DFT results

Formula, Case, Method, Remark, (0/2-) transition level below the conduction band [eV]
O_i in amorphous InGaZnO4, "incorporated as peroxide when the defect charge is 0, one O forming bonds of 1.95 and 2.16 Å to Ga, the other of 1.99 Å to Zn and 2.03 Å to Ga", DFT (r2SCAN), "a learned potential made the glass; not checked against measurements, and a related check on crystals missed; the RPA puts such levels lower in energy; one site in one model; includes a lasting rearrangement of the glass", 0.42